Calculated properties

* cubic Si (Fd-3m, no. 227), Ga on an interstitial site at the Shockley partial with a 30° angle between Burgers vector and dislocation line, Burgers vector 1/6⟨112⟩, line along ⟨110⟩, glide plane (111), core structure: glide set, with its core atoms paired along the line, one defect per 15.4 Å of line: r2SCAN distance from Ga to its nearest atom (at the core, charge +1) 2.64 Å, Löwdin charge of Ga (at the core, charge +1) 0.09 e, distance of its best site from the core's centre (charge +1) 0.5 Å, excess Voronoi volume of its best site in the clean core (charge +1) 5.3 %